Simulation summary

C$_{8}$H$_{6}$Se$_{2}$ (P2$_{1}$/c), at the lattice parameters of C$_{8}$H$_{6}$S$_{2}$ by HSE06+D3(BJ) -> calculated VBM–CBM gap 3.09 eV
Sc$_{3}$Cd$_{2}$In (P4/mmm), under biaxial strain of +2.4% in the (100) plane, other dimensions fixed by r²SCAN -> DOS within ~0.2 eV of E$_{F}$ 0.859 states/eV per atom, total energy per atom referenced to zero strain 10.79 meV/atom, average in-plane stress (σ$_{xx}$ + σ$_{yy}$)/2 (tensile > 0) 3.339 GPa